Formula	Space group	System	Method	Remark	ΔEf [eV per atom]	experiment
ScCu4Sb2	P4_2/mnm	-	PET-OMat-S (machine-learned potential)	-	-0.17	-
TaMo3Pt2Co2	Fmm2	-	optB88-vdW	doubtful: it includes the strain energy of another functional's geometry	-0.22	-
CsYS2	R-3m	-	PBEsol	-	-1.90	-
Y3Rh2ZnIn3	P-62m	-	PET-OMAD-S (machine-learned potential)	-	-0.69	-
MoTa2W5	Pm	-	r²SCAN	-	-0.08	-
Ba2Au5BiSb2	P-4m2	-	r²SCAN	-	-0.49	-
Fe4GaAl5	P4/mmm	ferromagnetic order	r²SCAN	doubtful	-0.11	-
In2B2NAs3	Amm2	-	vdW-DF3-opt1	-	0.16	-
YWN3	R3c	-	LDA	doubtful: it includes the strain energy of another functional's geometry	-1.35	-
Tl5Sn3	P4/mmm	-	PBEsol	-	0.00	-
C8H24Cl2AgN4O8	P-1	-	TM	doubtful: it includes the strain energy of another functional's geometry	-0.19	-
Ca2SrCuO4	Cmmm	-	TM	doubtful: it includes the strain energy of another functional's geometry	-2.06	-
Ca4Se3	R-3m	-	BEEF-vdW	doubtful: it includes the strain energy of another functional's geometry	-1.72	-
Hf3Pt2CoAl3	P-62m	-	PBEsol	-	-0.88	-
Sr4AuZn3	Pmm2	-	r2SCAN+rVV10	-	-0.34	-
Co4CO	Fdd2	-	r²SCAN	doubtful: it includes the strain energy of another functional's geometry	0.00	-
Chevrel-phase Mo3S4	-	-	PET-MAD-S 1.6 (machine-learned potential)	-	-0.81	-
Cs2RhBr5	P4/mmm	-	PBEsol	-	-1.25	-
TiCoNi2Al4	P4/mmm	-	PBEsol	-	-0.50	-
mercurous fluoride	Fm-3m	-	HSE06+D3(BJ)	doubtful: it includes the strain energy of another functional's geometry	-0.75	HgF (I4/mmm): formation enthalpy = -1.26 eV/atom (298 K)
ZrNbSn2Te8	Pm	-	HSE06+D3(BJ)	doubtful: it includes the strain energy of another functional's geometry	-0.38	-
Eu2ZnH6	P-3m1	-	PBEsol	-	-0.46	-
SmCsSe2	R-3m	-	PBEsol	-	-1.59	-
Ge3Bi2Te6	R-3m	-	rev-vdW-DF2	-	-0.15	formation enthalpy = -234 kJ/mol